{"formula": "ZrN", "sg": "Fm-3m, cubic", "case": "migration of the C interstitial, at rest C takes a site of N and pushes that atom out, at the highest saddle for diffusion in three dimensions, C next to 4 N and 4 Zr", "xc": "r²SCAN", "shortest C-N distance [Å]": 1.87, "shortest C-Zr distance [Å]": 2.02, "distance of C from the nearest ideal N site [Å]": 1.68, "length of C's hop [Å]": 0.64}